TiN(001)/amorphous SiO2/TiN(001) with an excess of 1.7 O atoms nm⁻², Si atom (bonded to 4 O at 1.58 to 1.69 Å; bonded to the added O; 2.8 Å into the amorphous SiO2 from the electrode's outer plane) at interstitial O (1.8 Å into the amorphous SiO2 from the electrode's outer plane) in a stack by PBEsol ΔSCF on r2SCAN geometries (remark: atoms' shifts narrowly missed their lab check; one small model of the interface; the oxide's binding energies are probably too high) → core-level Si 2p binding energy (from the Fermi level, calibrated to one measured line) 102.79 eV